Relaxed structures from a DFT study of these cases:
- a Si vacancy with added 3 H near the interface of Si2N2O on Si(001)
- a Si vacancy near the interface of Si2N2O on Si(001)

They can include metastable forms and reference structures, such as a clean host or a free molecule. Learned potentials proposed many of the starting structures, and made any amorphous part.

A periodic cell (H11N50O25Si160, charge +3), relaxed in r2SCAN:
246
Lattice="11.5491 0 0 0 11.5491 0 -0.0578 0.2343 28.0609" pbc="T T T"
O 7.348 7.473 0.113
N 11.37 0.228 0.182
N 3.551 3.261 0.352
Si 9.529 3.94 0.737
Si 6.573 11.475 0.694
Si 1.434 0.277 0.895
Si 5.134 3.679 0.935
Si 5.881 7.612 0.868
Si 1.379 7.697 0.898
Si 9.747 0.097 1.008
Si 10.499 7.796 0.985
Si 2.134 3.968 1.149
Si 1.938 9.75 2.015
Si 5.864 1.796 2.112
Si 9.647 5.878 2.094
Si 5.984 9.625 2.096
Si 9.58 2.07 2.248
Si 5.606 5.692 2.196
Si 9.793 9.661 2.249
Si 1.727 2.034 2.413
Si 1.959 5.933 2.364
Si 7.668 5.803 3.444
Si 3.929 9.738 3.366
Si 3.86 1.897 3.487
Si 7.677 1.979 3.587
Si 11.509 5.748 3.588
Si 7.819 9.601 3.555
Si 0.139 9.72 3.596
Si 11.411 2.021 3.736
Si 3.856 5.91 3.696
Si 3.877 3.862 4.864
Si 7.709 3.926 4.889
Si 0.035 7.743 4.891
Si 7.717 7.69 4.904
Si 3.905 7.884 4.902
Si 3.873 11.569 4.878
Si 7.741 11.563 4.896
Si 0.01 0.049 4.993
Si 11.522 3.927 5.037
Si 5.786 3.924 6.242
Si 1.966 7.771 6.25
Si 5.805 11.587 6.246
Si 1.973 3.883 6.254
Si 9.586 3.921 6.316
Si 9.658 7.733 6.26
Si 5.805 7.786 6.284
Si 1.969 11.6 6.278
Si 9.626 11.571 6.312
Si 1.971 1.982 7.62
Si 5.811 1.992 7.589
Si 9.622 1.977 7.633
Si 1.989 5.818 7.586
Si 5.779 5.832 7.624
Si 1.946 9.677 7.634
Si 9.635 5.833 7.653
Si 9.622 9.65 7.653
Si 5.808 9.697 7.654
Si 0.06 5.806 8.943
Si 0.033 1.989 8.956
Si 3.891 2.01 8.961
Si 7.711 1.992 8.99
Si 3.862 5.819 8.995
Si 7.711 5.842 8.991
Si 0.026 9.653 8.987
Si 3.869 9.687 9.003
Si 7.718 9.678 9.027
Si 3.89 0.112 10.319
Si 0.017 3.893 10.34
Si 0.048 7.702 10.311
Si 3.867 7.739 10.337
Si -0.007 11.624 10.295
Si 7.709 11.63 10.348
Si 3.882 3.895 10.372
Si 7.727 3.918 10.353
Si 7.696 7.738 10.368
Si 9.678 7.708 11.65
Si 5.815 3.922 11.723
Si 9.665 3.887 11.734
Si 5.764 7.714 11.711
Si 1.949 7.755 11.692
Si 1.949 11.645 11.656
Si 5.791 11.638 11.705
Si 9.653 11.607 11.679
Si 1.947 3.943 11.761
Si 9.681 9.644 12.947
Si 1.581 1.988 12.973
Si 1.911 9.73 12.968
Si 5.733 9.675 12.97
Si 9.658 1.949 13.093
Si 5.87 2.016 13.073
Si 5.787 5.807 13.124
Si 9.606 5.817 13.08
Si 1.966 5.872 13.125
H 4.623 2.094 13.898
Si 7.715 9.544 14.168
Si 3.8 9.736 14.31
Si 0.026 9.817 14.324
Si 0.015 6.016 14.44
Si 7.776 1.927 14.511
Si 7.713 5.755 14.493
Si 3.882 5.879 14.522
Si 11.502 1.941 14.694
H 3.821 1.199 15.485
Si 7.703 11.362 15.56
Si 11.231 4.105 15.669
Si 7.656 7.761 15.69
Si 3.788 7.881 15.722
Si 0.012 8.008 15.748
H 3.011 3.127 15.931
Si 7.848 3.854 15.922
Si 3.814 11.35 15.982
Si 11.459 11.463 16.026
Si 3.819 4.325 16.294
Si 9.558 8.217 16.947
Si 5.907 10.72 16.876
Si 5.728 8.266 16.967
Si 1.889 7.926 17.169
Si 9.341 11.125 17.206
Si 5.889 3.646 17.257
Si 1.884 11.149 17.339
Si 9.761 4.391 17.448
O 9.198 1.026 18.009
N 1.894 9.502 18.064
N 9.081 9.584 18.078
N 1.693 6.434 18.152
N 5.948 2.211 18.346
H 10.17 3.271 18.324
Si 2.794 5.065 18.296
O 5.476 7.402 18.352
Si 9.759 6.599 18.535
N 6.232 4.723 18.628
Si 6.112 0.487 18.735
N 2.085 0.735 18.663
O 2.106 3.585 18.701
N 8.242 7.14 19.151
Si 5.49 6.107 19.33
Si 8.776 1.499 19.499
Si 8.283 8.846 19.516
N 4.838 11.073 19.523
Si 1.951 2.23 19.608
Si 6.507 3.32 19.566
N 3.868 5.594 19.604
N 10.964 7.087 19.724
Si 3.322 0.187 19.803
Si 1.053 6.652 19.779
Si 1.591 9.476 19.76
N 7.44 0.494 19.893
N 8.133 3.05 19.973
H 7.923 6.666 19.993
O 6.808 9.366 19.972
O 0.012 9.719 20.059
O 10.069 1.227 20.439
N 2.006 7.967 20.434
N 3.397 1.728 20.475
N 1.371 5.332 20.743
Si 5.477 9.966 20.732
N 2.498 10.567 20.716
O 6.141 6.444 20.821
Si 10.801 8.466 20.784
N 0.798 2.555 20.93
O 5.636 3.284 20.938
N 9.186 8.836 20.985
Si 3.071 5.47 21.106
N 4.683 8.592 21.448
Si 4.218 2.745 21.503
Si 7.426 0.36 21.605
Si 10.821 2.123 21.572
Si 8.376 3.303 21.689
O 9.991 3.535 21.757
N 3.096 3.929 21.782
Si 1.345 3.964 21.776
Si 3.035 8.125 21.842
N 5.917 11.18 21.938
H 7.66 4.484 22.149
Si 5.854 7.441 22.116
O 11.482 8.25 22.238
N 3.115 6.534 22.435
Si 2.328 10.716 22.389
N 8.609 11.002 22.392
N 7.947 1.807 22.503
Si 8.624 9.312 22.526
N 7.117 8.472 22.76
O 0.992 11.451 22.846
O 3.502 11.605 23.013
N 4.876 2.105 23.096
N 2.513 9.189 23.062
Si 5.054 0.27 23.213
N 10.685 1.472 23.2
H 5.794 2.547 23.24
Si 9.075 0.761 23.426
N 0.777 4.306 23.368
N 5.383 6.367 23.467
H 6.79 8.663 23.709
Si 11.051 8.097 23.795
Si 0.735 1.13 23.884
N 2.084 2.216 23.933
O 7.93 6.084 23.875
N 9.685 9.152 23.948
Si 3.773 5.97 23.952
N 10.491 6.519 23.95
Si 3.7 2.608 24.348
Si 11.257 5.094 24.34
N 3.455 4.325 24.448
Si 6.517 5.982 24.632
Si 1.798 3.829 24.747
Si 2.127 9.333 24.725
H 6.52 11.021 24.744
N 5.623 11.501 24.748
Si 9.181 5.96 24.845
N 0.81 8.179 24.916
H 1.638 10.658 24.942
N 9.846 4.365 25.008
N 8.504 11.609 24.951
O 6.549 4.481 25.243
N 3.214 6.832 25.337
Si 9.196 10.068 25.323
O 0.55 0.738 25.442
N 0.824 5.356 25.717
Si 1.529 6.914 25.836
O 6.424 7.146 25.771
O 3.344 9.335 25.849
N 4.123 1.991 25.905
Si 5.481 0.994 26.098
O 8.055 9.229 26.139
N 6.89 2.002 26.206
O 8.904 6.712 26.255
O 10.414 10.518 26.302
Si 8.288 1.029 26.433
N 9.821 1.774 26.363
N 1.659 3.158 26.373
Si 9.773 3.471 26.457
Si 10.997 0.499 26.568
Si 6.9 3.672 26.632
Si 7.684 7.731 26.618
Si 3.532 7.931 26.657
Si 2.967 2.36 27.156
Si 0.847 4.36 27.278
N 8.394 3.93 27.387
N 1.985 7.526 27.387
O 5.495 11.657 27.458
O 5.791 4.279 27.593
H 10.042 8.169 27.633
N 10.808 4.059 27.68
O 4.696 7.983 27.741
O 2.469 0.93 27.787
N 8.176 0.298 28.037

A periodic cell (H11N50O25Si160, charge -1), relaxed in r2SCAN:
246
Lattice="11.5491 0 0 0 11.5491 0 -0.0578 0.2343 28.0609" pbc="T T T"
O 7.337 7.477 0.111
N 11.367 0.225 0.176
N 3.546 3.263 0.338
Si 9.53 3.934 0.749
Si 6.559 11.478 0.695
Si 1.43 0.276 0.898
Si 5.126 3.678 0.939
Si 5.867 7.614 0.871
Si 1.374 7.695 0.899
Si 9.74 0.093 1.012
Si 10.494 7.791 0.994
Si 2.13 3.966 1.148
Si 1.927 9.75 2.023
Si 5.855 1.799 2.118
Si 9.64 5.872 2.104
Si 5.966 9.632 2.093
Si 5.59 5.693 2.197
Si 9.573 2.064 2.258
Si 9.782 9.66 2.256
Si 1.718 2.034 2.415
Si 1.949 5.93 2.368
Si 7.652 5.802 3.449
Si 3.916 9.742 3.382
Si 3.848 1.905 3.5
Si 7.666 1.983 3.597
Si 11.502 5.751 3.604
Si 7.8 9.607 3.558
Si 0.126 9.723 3.61
Si 11.406 2.023 3.748
Si 3.844 5.913 3.706
Si 3.862 3.869 4.885
Si 7.697 3.93 4.903
Si 0.02 7.747 4.912
Si 7.695 7.695 4.901
Si 3.89 7.885 4.92
Si 3.857 11.577 4.893
Si 7.727 11.567 4.908
Si -0.001 0.051 5.013
Si 11.511 3.928 5.056
Si 1.957 0.059 6.306
Si 1.959 3.884 6.284
Si 5.774 3.927 6.264
Si 9.571 3.925 6.336
Si 9.624 7.738 6.263
Si 1.952 7.776 6.276
Si 5.793 7.789 6.303
Si 5.789 11.595 6.262
Si 9.608 11.578 6.33
Si 5.792 1.996 7.618
Si 1.97 5.823 7.616
Si 1.954 1.986 7.661
Si 9.617 1.984 7.661
Si 5.764 5.836 7.651
Si 9.623 5.848 7.664
Si 9.602 9.646 7.66
Si 1.926 9.682 7.663
Si 5.785 9.706 7.672
Si 0.01 1.997 8.998
Si 3.88 2.013 9.006
Si 7.698 1.999 9.013
Si 0.032 5.801 8.967
Si 3.848 5.806 9.028
Si 7.701 5.841 9.016
Si -0.007 9.673 9.005
Si 3.854 9.704 9.036
Si 7.696 9.692 9.042
Si 0.034 7.714 10.318
Si 0.021 11.619 10.336
Si 3.84 0.116 10.379
Si 7.715 0.088 10.379
Si 0.049 3.914 10.384
Si 3.83 3.896 10.432
Si 7.735 3.918 10.394
Si 3.845 7.742 10.355
Si 7.688 7.753 10.379
Si 5.781 0.11 11.721
Si 9.664 0.103 11.708
Si 1.907 0.231 11.73
Si 5.8 3.91 11.737
Si 5.753 7.706 11.727
Si 9.662 7.704 11.663
Si 1.929 7.754 11.717
Si 1.907 3.834 11.84
Si 9.678 3.884 11.764
Si 9.699 9.66 12.939
Si 1.91 9.78 12.929
Si 5.736 9.681 12.974
Si 5.916 2.02 13.124
Si 1.901 5.842 13.114
Si 5.781 5.793 13.15
Si 9.655 5.832 13.097
Si 9.762 1.964 13.174
Si 2.056 1.989 13.306
H 4.67 2.081 13.939
Si 7.729 9.55 14.163
Si 3.786 9.725 14.3
Si 0.048 9.825 14.331
Si 7.842 1.961 14.503
Si 7.737 5.732 14.484
Si 3.832 5.839 14.5
Si -0.01 5.873 14.501
Si 0.058 2.088 14.648
H 3.893 1.174 15.496
Si 7.733 11.383 15.544
Si 7.682 7.75 15.67
Si 3.792 7.853 15.704
Si 0.023 7.961 15.68
H 3.209 2.973 15.938
Si 7.941 3.862 15.963
Si 0.317 4.097 15.98
Si 3.849 11.33 15.986
Si 11.489 11.557 15.954
Si 3.824 4.275 16.272
Si 5.746 8.248 16.939
Si 9.596 8.223 16.917
Si 5.945 10.698 16.855
Si 1.875 7.922 17.132
Si 5.942 3.677 17.193
Si 9.398 11.134 17.167
Si 9.93 4.383 17.309
Si 1.872 11.152 17.296
O 9.22 1.024 18.007
N 1.891 9.503 18.052
N 9.109 9.595 18.069
Si 2.771 5.041 18.221
N 1.713 6.45 18.157
N 5.966 2.209 18.328
H 10.086 3.382 18.403
O 5.484 7.408 18.352
Si 9.77 6.564 18.461
N 6.243 4.728 18.626
Si 6.131 0.489 18.693
N 2.089 0.726 18.663
O 2.136 3.585 18.782
N 8.264 7.137 19.124
Si 5.479 6.097 19.303
Si 8.781 1.51 19.473
Si 6.501 3.319 19.535
Si 8.303 8.84 19.471
N 4.852 11.079 19.513
Si 1.948 2.211 19.606
N 3.857 5.588 19.58
Si 1.054 6.654 19.749
N 10.972 7.101 19.694
Si 1.599 9.475 19.735
Si 3.33 0.179 19.78
N 7.451 0.492 19.883
N 8.117 3.04 19.99
H 7.939 6.653 19.955
O 6.828 9.356 19.982
O 0.031 9.738 20.089
N 2.006 7.97 20.432
O 10.051 1.232 20.457
N 3.378 1.699 20.505
Si 5.488 9.967 20.701
N 2.521 10.554 20.709
N 1.356 5.35 20.757
O 6.127 6.437 20.813
Si 10.809 8.458 20.751
N 0.791 2.552 20.946
O 5.629 3.277 20.923
N 9.195 8.835 20.967
Si 3.068 5.469 21.071
N 4.688 8.602 21.446
Si 4.21 2.749 21.476
Si 7.429 0.359 21.58
Si 10.811 2.131 21.57
Si 8.358 3.294 21.681
O 9.973 3.534 21.786
N 3.092 3.933 21.782
Si 1.341 3.975 21.756
Si 3.037 8.125 21.817
N 5.922 11.175 21.93
Si 5.854 7.441 22.089
H 7.64 4.464 22.167
O 11.474 8.229 22.226
N 3.123 6.534 22.417
Si 2.339 10.713 22.37
N 8.602 10.996 22.392
N 7.936 1.799 22.513
Si 8.627 9.304 22.494
N 7.126 8.455 22.75
O 1.004 11.448 22.841
O 3.506 11.583 23.045
N 4.872 2.104 23.082
N 2.509 9.183 23.051
Si 5.06 0.27 23.194
N 10.681 1.463 23.202
H 5.791 2.545 23.217
Si 9.067 0.757 23.414
N 0.778 4.304 23.37
N 5.384 6.37 23.464
H 6.796 8.656 23.695
Si 11.048 8.09 23.774
Si 0.732 1.125 23.872
N 2.084 2.209 23.935
Si 3.769 5.97 23.929
O 7.932 6.079 23.882
N 9.684 9.147 23.937
N 10.489 6.513 23.959
Si 3.701 2.605 24.329
Si 11.258 5.089 24.342
N 3.454 4.324 24.446
Si 6.512 5.983 24.626
Si 1.799 3.819 24.736
Si 2.122 9.325 24.704
H 6.569 11.09 24.713
N 5.641 11.513 24.733
Si 9.181 5.954 24.851
N 0.806 8.171 24.904
H 1.62 10.641 24.942
N 9.846 4.36 25.016
N 8.501 11.603 24.951
O 6.547 4.485 25.248
N 3.209 6.827 25.328
Si 9.197 10.061 25.308
O 0.546 0.735 25.436
N 0.814 5.36 25.726
Si 1.524 6.913 25.831
O 6.425 7.144 25.771
O 3.34 9.332 25.834
N 4.12 1.991 25.895
Si 5.481 0.998 26.084
O 8.062 9.221 26.136
N 6.892 2.004 26.2
O 8.9 6.704 26.262
O 10.414 10.514 26.29
Si 8.285 1.023 26.432
N 9.818 1.769 26.36
N 1.653 3.158 26.366
Si 9.771 3.465 26.463
Si 10.996 0.494 26.563
Si 6.9 3.671 26.634
Si 7.682 7.728 26.621
Si 3.525 7.929 26.645
Si 2.962 2.361 27.148
Si 0.845 4.36 27.278
N 8.394 3.926 27.39
N 1.981 7.529 27.381
O 5.491 11.664 27.445
O 5.79 4.274 27.595
H 10.034 8.169 27.642
N 10.807 4.05 27.684
O 4.693 7.987 27.725
O 2.462 0.931 27.779
N 8.168 0.296 28.033

A periodic cell (H11N50O25Si160, charge +1), relaxed in r2SCAN:
246
Lattice="11.5491 0 0 0 11.5491 0 -0.0578 0.2343 28.0609" pbc="T T T"
O 7.343 7.476 0.112
N 11.371 0.226 0.179
N 3.551 3.262 0.345
Si 9.532 3.937 0.743
Si 6.567 11.477 0.695
Si 1.434 0.276 0.897
Si 5.132 3.68 0.937
Si 5.874 7.614 0.87
Si 1.377 7.696 0.9
Si 9.745 0.095 1.01
Si 10.498 7.794 0.991
Si 2.134 3.967 1.149
Si 1.934 9.751 2.019
Si 5.862 1.799 2.115
Si 9.645 5.874 2.1
Si 5.977 9.629 2.095
Si 5.598 5.694 2.196
Si 9.579 2.066 2.254
Si 9.79 9.661 2.253
Si 1.724 2.034 2.413
Si 1.956 5.932 2.366
Si 7.661 5.802 3.446
Si 3.925 9.741 3.374
Si 3.856 1.902 3.494
Si 7.674 1.982 3.592
Si 11.508 5.749 3.597
Si 7.811 9.604 3.558
Si 0.135 9.722 3.603
Si 11.411 2.023 3.742
Si 3.852 5.912 3.702
Si 3.872 3.866 4.875
Si 7.705 3.928 4.896
Si 0.03 7.745 4.901
Si 7.709 7.693 4.9
Si 3.9 7.885 4.911
Si 3.867 11.575 4.885
Si 7.737 11.566 4.902
Si 0.007 0.05 5.003
Si 11.518 3.927 5.047
Si 1.966 0.056 6.293
Si 1.968 3.883 6.27
Si 5.783 3.926 6.253
Si 9.58 3.924 6.326
Si 9.643 7.734 6.26
Si 1.963 7.774 6.263
Si 5.802 7.788 6.292
Si 5.799 11.593 6.254
Si 9.62 11.576 6.321
Si 1.964 1.985 7.642
Si 5.805 1.996 7.606
Si 9.624 1.982 7.647
Si 1.984 5.821 7.602
Si 5.777 5.835 7.636
Si 1.938 9.679 7.649
Si 9.634 5.841 7.658
Si 9.615 9.646 7.654
Si 5.8 9.703 7.66
Si 0.023 1.994 8.978
Si 3.888 2.012 8.985
Si 7.709 1.998 9.002
Si 0.049 5.802 8.956
Si 3.861 5.813 9.01
Si 7.711 5.843 9.003
Si 0.009 9.662 8.993
Si 3.867 9.694 9.017
Si 7.709 9.688 9.032
Si 3.875 0.111 10.347
Si 0.042 7.707 10.315
Si 3.861 7.74 10.345
Si 0.01 11.618 10.313
Si 7.72 0.087 10.363
Si 0.044 3.905 10.364
Si 3.866 3.898 10.403
Si 7.744 3.92 10.375
Si 7.695 7.75 10.369
Si 1.928 0.135 11.674
Si 5.795 0.1 11.711
Si 5.819 3.919 11.727
Si 1.943 7.75 11.703
Si 5.764 7.712 11.716
Si 9.668 7.707 11.654
Si 9.664 11.633 11.695
Si 1.933 3.902 11.793
Si 9.683 3.892 11.753
Si 9.693 9.653 12.94
Si 1.917 9.745 12.951
Si 5.74 9.679 12.972
Si 1.811 1.973 13.135
Si 5.902 2.021 13.095
Si 9.718 1.961 13.138
Si 5.797 5.802 13.135
Si 9.642 5.833 13.089
Si 1.945 5.86 13.126
H 4.665 2.091 13.926
Si 7.726 9.548 14.165
Si 3.798 9.732 14.305
Si 0.039 9.813 14.326
Si 7.813 1.946 14.509
Si 7.735 5.743 14.49
Si 0.005 5.947 14.462
Si 3.872 5.869 14.509
Si -0.002 1.99 14.68
H 3.851 1.19 15.495
Si 7.72 11.373 15.552
Si 7.671 7.756 15.679
Si 3.795 7.872 15.715
Si 0.022 7.98 15.716
Si -0.03 4.075 15.834
H 3.049 3.091 15.93
Si 7.879 3.855 15.95
Si 3.832 11.341 15.985
Si 11.474 11.495 15.995
Si 3.824 4.311 16.283
Si 9.579 8.219 16.932
Si 5.927 10.711 16.865
Si 5.741 8.259 16.954
Si 5.906 3.654 17.226
Si 1.885 7.924 17.15
Si 9.368 11.128 17.188
Si 1.879 11.148 17.319
Si 9.806 4.38 17.397
O 9.208 1.025 18.009
N 1.898 9.501 18.059
N 9.095 9.588 18.074
N 1.702 6.437 18.152
N 5.951 2.208 18.339
Si 2.795 5.061 18.27
H 10.111 3.34 18.408
O 5.481 7.406 18.353
Si 9.76 6.581 18.499
N 6.233 4.723 18.625
Si 6.12 0.486 18.715
N 2.087 0.732 18.662
O 2.12 3.588 18.729
N 8.251 7.139 19.141
Si 5.49 6.104 19.319
Si 8.776 1.504 19.486
Si 8.293 8.844 19.494
N 4.843 11.076 19.519
Si 1.949 2.224 19.602
Si 6.5 3.319 19.552
N 3.867 5.594 19.598
N 10.966 7.091 19.708
Si 1.596 9.474 19.748
Si 3.325 0.184 19.791
Si 1.052 6.651 19.762
N 7.444 0.492 19.888
N 8.119 3.042 19.985
H 7.935 6.663 19.981
O 6.817 9.362 19.978
O 0.022 9.726 20.072
O 10.058 1.23 20.448
N 2.006 7.966 20.432
N 3.386 1.716 20.486
N 1.365 5.34 20.749
Si 5.481 9.966 20.717
N 2.509 10.561 20.712
O 6.138 6.441 20.818
Si 10.805 8.46 20.766
N 0.793 2.555 20.933
O 5.629 3.283 20.932
N 9.191 8.836 20.976
Si 3.069 5.471 21.092
N 4.685 8.596 21.447
Si 4.212 2.747 21.491
Si 7.427 0.359 21.593
Si 10.815 2.128 21.57
Si 8.365 3.298 21.687
O 9.98 3.534 21.77
N 3.093 3.931 21.782
Si 1.342 3.969 21.765
Si 3.035 8.125 21.83
N 5.918 11.177 21.934
Si 5.855 7.441 22.104
H 7.649 4.473 22.161
O 11.478 8.238 22.231
N 3.118 6.535 22.428
Si 2.333 10.715 22.379
N 8.606 10.999 22.392
N 7.94 1.802 22.509
Si 8.626 9.309 22.51
N 7.122 8.464 22.756
O 0.997 11.45 22.842
O 3.503 11.594 23.029
N 4.873 2.104 23.089
N 2.51 9.186 23.056
Si 5.057 0.27 23.204
N 10.683 1.469 23.2
H 5.791 2.546 23.228
Si 9.071 0.759 23.42
N 0.777 4.304 23.368
N 5.384 6.369 23.466
H 6.798 8.654 23.706
Si 11.05 8.093 23.784
Si 0.733 1.128 23.878
N 2.084 2.213 23.933
Si 3.772 5.971 23.943
O 7.931 6.082 23.878
N 9.686 9.15 23.942
N 10.49 6.516 23.954
Si 3.7 2.607 24.339
Si 11.257 5.091 24.34
N 3.455 4.325 24.446
Si 6.515 5.982 24.629
Si 1.798 3.825 24.742
Si 2.124 9.329 24.714
H 6.544 11.053 24.729
N 5.632 11.507 24.74
Si 9.181 5.957 24.849
N 0.808 8.174 24.909
H 1.628 10.649 24.941
N 9.846 4.362 25.012
N 8.503 11.606 24.951
O 6.55 4.483 25.244
N 3.212 6.83 25.333
Si 9.198 10.065 25.315
O 0.548 0.736 25.438
N 0.821 5.357 25.719
Si 1.527 6.913 25.834
O 6.425 7.145 25.772
O 3.342 9.334 25.841
N 4.123 1.992 25.9
Si 5.483 0.996 26.091
O 8.059 9.224 26.136
N 6.892 2.003 26.202
O 8.902 6.707 26.259
O 10.415 10.516 26.295
Si 8.288 1.026 26.433
N 9.821 1.771 26.361
N 1.658 3.158 26.369
Si 9.773 3.468 26.46
Si 10.998 0.497 26.566
Si 6.902 3.671 26.634
Si 7.684 7.73 26.62
Si 3.529 7.931 26.652
Si 2.966 2.36 27.153
Si 0.848 4.36 27.278
N 8.395 3.928 27.389
N 1.983 7.528 27.384
O 5.495 11.661 27.451
O 5.792 4.277 27.593
H 10.039 8.168 27.639
N 10.809 4.055 27.682
O 4.695 7.988 27.732
O 2.467 0.93 27.782
N 8.173 0.297 28.035

A periodic cell (H11N50O25Si160, charge +3), relaxed in HSE06:
246
Lattice="11.5491 0 0 0 11.5491 0 -0.0578 0.2343 28.0609" pbc="T T T"
O 7.334 7.482 0.105
N 11.371 0.225 0.178
N 3.557 3.255 0.359
Si 9.546 3.935 0.746
Si 6.58 11.487 0.695
Si 1.432 0.276 0.893
Si 5.871 7.614 0.864
Si 1.375 7.692 0.901
Si 9.751 0.098 1.003
Si 5.135 3.674 0.953
Si 10.497 7.791 1.005
Si 2.142 3.963 1.15
Si 1.93 9.748 2.016
Si 5.867 1.794 2.129
Si 9.65 5.871 2.108
Si 5.981 9.63 2.089
Si 5.602 5.696 2.2
Si 9.586 2.065 2.254
Si 9.792 9.665 2.253
Si 1.728 2.031 2.412
Si 1.96 5.93 2.366
Si 7.665 5.801 3.448
Si 3.925 9.74 3.363
Si 3.859 1.894 3.49
Si 7.683 1.98 3.595
Si 11.512 5.746 3.594
Si 7.814 9.601 3.554
Si 0.136 9.72 3.599
Si 11.415 2.02 3.74
Si 3.854 5.911 3.701
Si 3.876 3.861 4.863
Si 7.709 3.928 4.893
Si 0.033 7.742 4.892
Si 7.715 7.691 4.901
Si 3.902 7.888 4.901
Si 3.87 11.567 4.879
Si 7.74 11.561 4.897
Si 0.01 0.047 4.996
Si 11.523 3.926 5.042
Si 5.784 3.924 6.242
Si 5.803 11.585 6.245
Si 1.973 3.882 6.256
Si 9.585 3.922 6.319
Si 9.654 7.732 6.257
Si 1.964 7.772 6.25
Si 5.802 7.787 6.282
Si 1.967 11.598 6.281
Si 9.624 11.569 6.312
Si 1.968 1.981 7.62
Si 5.809 1.991 7.587
Si 9.619 1.977 7.632
Si 1.989 5.818 7.585
Si 5.777 5.832 7.622
Si 9.62 9.646 7.65
Si 1.943 9.676 7.635
Si 9.633 5.835 7.653
Si 5.805 9.697 7.652
Si 0.058 5.808 8.94
Si 0.027 1.988 8.951
Si 3.888 2.009 8.958
Si 7.707 1.992 8.988
Si 3.861 5.82 8.995
Si 7.707 5.843 8.989
Si 0.021 9.648 8.984
Si 3.867 9.687 9.002
Si 7.715 9.676 9.023
Si 3.892 0.113 10.317
Si 0.011 3.892 10.335
Si 0.047 7.701 10.313
Si 3.866 7.74 10.335
Si -0.013 11.621 10.289
Si 7.707 11.628 10.342
Si 3.884 3.893 10.368
Si 7.723 3.918 10.35
Si 7.692 7.739 10.366
Si 9.673 7.708 11.645
Si 1.943 11.632 11.643
Si 5.813 3.923 11.722
Si 9.66 3.889 11.729
Si 5.761 7.717 11.71
Si 1.949 7.754 11.692
Si 5.793 11.637 11.702
Si 9.649 11.602 11.673
Si 1.942 3.956 11.75
Si 1.518 1.988 12.932
Si 9.679 9.642 12.944
Si 1.911 9.728 12.972
Si 5.73 9.677 12.971
Si 9.656 1.947 13.083
Si 5.878 2.014 13.068
Si 5.782 5.811 13.12
Si 9.602 5.818 13.076
Si 1.968 5.873 13.129
H 4.639 2.078 13.904
Si 7.713 9.548 14.164
Si 3.798 9.734 14.313
Si 0.023 9.816 14.321
Si 0.012 6.031 14.429
Si 7.779 1.928 14.506
Si 7.706 5.761 14.483
Si 3.883 5.88 14.528
Si 11.487 1.932 14.695
H 3.813 1.189 15.488
Si 11.184 4.112 15.637
Si 7.703 11.362 15.56
Si 7.654 7.766 15.682
Si 3.784 7.881 15.726
Si 0.01 8.013 15.754
H 3.014 3.131 15.926
Si 7.836 3.861 15.91
Si 3.813 11.341 15.99
Si 11.459 11.451 16.031
Si 3.82 4.327 16.302
Si 9.551 8.224 16.945
Si 5.909 10.714 16.879
Si 5.73 8.263 16.963
Si 1.888 7.925 17.177
Si 9.338 11.124 17.206
Si 5.89 3.643 17.261
Si 9.734 4.405 17.434
Si 1.887 11.143 17.351
O 9.203 1.017 18.017
N 1.894 9.499 18.071
N 9.081 9.586 18.074
N 1.692 6.432 18.154
N 5.956 2.207 18.341
H 10.147 3.272 18.287
Si 2.791 5.063 18.305
O 5.486 7.385 18.338
Si 9.759 6.61 18.532
N 6.231 4.713 18.632
Si 6.115 0.485 18.737
N 2.086 0.729 18.674
O 2.11 3.577 18.702
N 8.246 7.148 19.148
Si 5.491 6.101 19.328
Si 8.776 1.494 19.503
Si 8.286 8.853 19.512
N 4.842 11.076 19.525
Si 1.953 2.229 19.617
Si 6.509 3.308 19.566
N 3.869 5.595 19.602
N 10.965 7.083 19.72
Si 3.324 0.182 19.809
Si 1.055 6.649 19.779
Si 1.595 9.471 19.767
N 7.439 0.495 19.895
N 8.137 3.045 19.97
H 7.915 6.676 19.984
O 6.812 9.376 19.967
O 0.019 9.711 20.068
O 10.069 1.228 20.441
N 2.007 7.96 20.437
N 3.392 1.722 20.482
N 1.377 5.327 20.74
Si 5.484 9.97 20.734
N 2.512 10.555 20.724
O 6.139 6.444 20.815
Si 10.803 8.459 20.783
N 0.797 2.557 20.932
O 5.636 3.267 20.936
N 9.19 8.841 20.979
Si 3.073 5.472 21.102
N 4.689 8.595 21.446
Si 4.217 2.742 21.504
Si 7.428 0.36 21.605
Si 10.821 2.121 21.574
Si 8.379 3.294 21.684
O 9.99 3.529 21.756
N 3.098 3.929 21.779
Si 1.349 3.962 21.781
Si 3.042 8.127 21.837
N 5.917 11.186 21.94
H 7.66 4.472 22.146
Si 5.852 7.438 22.113
O 11.471 8.23 22.238
N 3.131 6.535 22.427
Si 2.337 10.712 22.397
N 8.605 10.999 22.395
N 7.954 1.8 22.499
Si 8.624 9.309 22.521
N 7.118 8.468 22.75
O 1.007 11.461 22.841
O 3.51 11.591 23.036
N 4.87 2.106 23.094
N 2.511 9.18 23.06
Si 5.059 0.275 23.218
N 10.689 1.465 23.195
H 5.786 2.547 23.235
Si 9.08 0.758 23.422
N 0.777 4.311 23.371
N 5.386 6.37 23.469
H 6.782 8.67 23.692
Si 11.045 8.092 23.795
Si 0.74 1.133 23.882
N 2.082 2.226 23.932
Si 3.775 5.973 23.949
O 7.932 6.073 23.878
N 9.684 9.154 23.943
N 10.488 6.518 23.97
Si 3.697 2.611 24.348
Si 11.257 5.094 24.349
N 3.455 4.329 24.441
Si 6.521 5.995 24.637
Si 1.8 3.838 24.749
Si 2.122 9.32 24.722
H 6.573 11.096 24.728
N 5.649 11.524 24.746
Si 9.176 5.955 24.857
N 0.806 8.171 24.912
H 1.625 10.646 24.927
N 9.851 4.367 25.021
N 8.509 11.616 24.951
O 6.555 4.509 25.277
N 3.207 6.836 25.331
Si 9.2 10.073 25.318
O 0.553 0.734 25.436
N 0.833 5.347 25.718
Si 1.526 6.911 25.834
O 6.428 7.176 25.756
N 4.128 1.998 25.904
O 3.331 9.332 25.851
Si 5.494 1.012 26.097
O 8.072 9.233 26.142
N 6.903 2.016 26.206
O 8.89 6.71 26.259
O 10.417 10.524 26.292
Si 8.296 1.036 26.437
N 9.829 1.775 26.361
N 1.672 3.161 26.371
Si 9.783 3.47 26.467
Si 11.001 0.499 26.563
Si 6.915 3.68 26.649
Si 7.683 7.742 26.616
Si 3.521 7.93 26.657
Si 2.972 2.362 27.159
Si 0.858 4.355 27.279
N 8.411 3.926 27.402
N 1.976 7.522 27.386
O 5.504 11.683 27.46
O 5.812 4.266 27.625
N 10.821 4.054 27.687
O 4.682 7.974 27.741
H 10.033 8.15 27.654
O 2.467 0.936 27.789
N 8.181 0.307 28.037
